Simulation summary

formula; space group; system; experiment; theory; remark; result
Li4FeSb2; P4_122, tetragonal; transition: Néel; -; r2SCAN linear response; -; "mean-field Néel temperature T_N from linear-response theory 648 K; Weiss temperature from linear-response exchange parameters 212 K; energy width of the spin-wave dispersion from a linear-response (LR) calculation 153 meV; spin-wave velocity vsw from linear-response theory 28.2 km/s"
NbSiAs; P4/nmm, tetragonal; -; -; phonons alone in PBEsol, at 300 K; -; 300 K mean free path of conduction electrons 13.9 nm
Bi2S3; R-3m, rhombohedral; -; Bi2S3 (orthorhombic, Pnma): band gap 1.3 eV; r2SCAN+rVV10; -; theoretical energy band gap 1.0 eV
LiLaSnGe; Cmcm, orthorhombic; -; -; r2SCAN; -; average volume per atom 23 Å^3/atom
BaLaFeO4; I4mm, tetragonal; -; -; r2SCAN; -; net spin moment 0.0 μB per atom
kalsilite KAlSiO4; P31c, trigonal; -; -; r2SCAN; without LO-TO splitting; maximum zone-center phonon frequency (no LO-TO splitting) 1119 1/cm
HfCrSi; Pnma; -; -; r2SCAN; -; net spin moment 0.0 μB per atom
Y2PtSe2; P-3m1, trigonal; -; -; r2SCAN; -; low-frequency dielectric constant 16
PbWO3(TeO3); Cm, monoclinic; -; -; r2SCAN; -; formation energy per atom -1.7 eV per atom
NiAuZn; P4mm, tetragonal; -; -; r2SCAN; -; formation energy per atom -0.1 eV per atom
RbLuO2; R-3m, rhombohedral; -; -; r2SCAN; -; theoretical lowest direct bandgap 4.09 eV
SrMgF4; Cmc2_1, orthorhombic; -; -; PBEsol; -; net spin moment 0.0 μB per atom